Calculated properties

At the DFT (PBEsol) level, the (11-20) surface of Zn2PI in R3m, no. 160 (8.1-Å-thick slab) shows an electron affinity of 3.53 eV.
According to DFT (PBE), a two-dimensional crystal of MoTe2 (molybdenum ditelluride) has an electron affinity of 3.68 eV.